DFT results

Within RPBE, a (0 1 0) slab of Zn<sub>2</sub>InSb<sub>5</sub> in Cm (remark: perhaps lowered by a distortion) is found to have a surface energy of 0.04 J/m².
Within r2SCAN+rVV10, Gd3AsS2 in P-3m1 is found to have a volume of 22.8 Å³ per atom.